DFT results

## Sr2InVO6 (space group #225)
CHGNet 0.3.0 (machine-learned potential) results
V/N: 13.1 A^3/atom